First-principles data

crystal	theory	closest Co separation at the diffusion saddle point (lowest-barrier hop) [Å]	Δz from the clean surface's topmost atom, at the saddle point of the hop with the lowest activation energy [Å]	Bader charge in the transition state (TS) of the easiest hop [e]	abs(ms) of the adatom from Hirshfeld partitioning, saddle point of the lowest-barrier hop [μ_B]
single Mo adatom on fcc Co(100)	RPBE	2.14	1.50	0.37	1.52